First-principles data

| crystal | space group | case | theory | remark | result |
|---|---|---|---|---|---|
| L10 CuNi | - | - | LDA (VWN) | doubtful | electronic density of states near the Fermi level (within about 0.2 eV) 1.122 states/eV per atom |
| CoIrSi4 | P4/mmm | - | PBE | - | electronic density of states near the Fermi level (within about 0.2 eV) 0.352 states/eV per atom |
| tetragonal chromium monoboride | I41/amd | - | vdW-DF-C09 | - | electronic density of states near the Fermi level (within about 0.2 eV) 0.527 states/eV per atom |
| ordered CdSe0.25S0.75 | Pm-3m | - | LDA | doubtful | electronic density of states near the Fermi level (within about 0.2 eV) 0.102 states/eV per atom |
| copper (Cu) | I4/mmm | - | r2SCAN | - | electronic density of states near the Fermi level (within about 0.2 eV) 0.293 states/eV per atom; Fermi velocity averaged over the Fermi surface 11.39 10⁵ m/s |
| PdPt3 | Cmmm | -1% uniaxial strain along [100] | PBEsol | - | electronic density of states near the Fermi level (within about 0.2 eV) 1.830 states/eV per atom; energy difference ΔE with respect to the unstrained lattice 0.975 meV per atom; stress along the uniaxial loading direction (positive for tension) -2.168 GPa |
| AlNb | Cmmm | - | PBE | - | electronic density of states near the Fermi level (within about 0.2 eV) 0.479 states/eV per atom; Fermi velocity averaged over the Fermi surface 5.142 10⁵ m/s; Hill shear modulus 70.13 GPa; E_Hill 181.3 GPa; ν_VRH 0.293; aggregate compressional wave velocity VP 6.359 km s⁻¹ |
| ThCr2Si2-type Pd2Sb2Sr | I4/mmm | +1.5% biaxial strain in the (001) plane | PBEsol | - | electronic density of states near the Fermi level (within about 0.2 eV) 0.371 states/eV per atom; energy difference ΔE with respect to the unstrained lattice 3.419 meV per atom; half-trace of the in-plane stress tensor (compression negative) 1.531 GPa |